Calculated properties

Al7La3Ni2 (space group R-3m, rhombohedral) by r²SCAN => formation energy from the elements -0.57 eV atom⁻¹
Nb2V4Zn3C3 (space group C2/c) by r²SCAN => formation energy from the elements -0.49 eV atom⁻¹
La7Nb3O30W4 (space group P-1, triclinic) by r²SCAN => formation energy from the elements -3.19 eV atom⁻¹
Cl4NaPd (space group P21/c, monoclinic) by r²SCAN+rVV10 => formation energy from the elements -1.13 eV atom⁻¹
CdCu3F12K2 (space group R-3m, rhombohedral) by r²SCAN => formation energy from the elements -2.19 eV atom⁻¹
FeIr3Al4 (space group I4/mmm) by r²SCAN => formation energy from the elements -0.86 eV atom⁻¹
BaGe2Pt2 (space group C2/c, monoclinic) by r²SCAN => formation energy from the elements -0.85 eV atom⁻¹
Fr3MoF8 (space group I-42m) by r²SCAN+U => formation energy from the elements -2.88 eV atom⁻¹
Sc6Se8Ti (space group Fm-3m, cubic) by r²SCAN => formation energy from the elements -1.82 eV atom⁻¹
C6H14N4O6 (space group P21/c, monoclinic) by r²SCAN+rVV10 => formation energy from the elements -0.61 eV atom⁻¹
Ag4AuZn3 (space group Pmm2, orthorhombic) by r²SCAN => formation energy from the elements -0.05 eV atom⁻¹
Cl6CrLiSn (space group P-31c, trigonal) by r²SCAN+U => formation energy from the elements -1.43 eV atom⁻¹
CaH6MnNa (space group F-43m, cubic) by r²SCAN => formation energy from the elements -0.34 eV atom⁻¹
GePtSm (space group Pmmn, orthorhombic) by r²SCAN => formation energy from the elements -1.22 eV atom⁻¹
Ge5Nd2Rh3 (space group Ibam, orthorhombic) by r²SCAN => formation energy from the elements -0.87 eV atom⁻¹
Ca2Ge3InIr2 (space group Cm, monoclinic) by r²SCAN => formation energy from the elements -0.60 eV atom⁻¹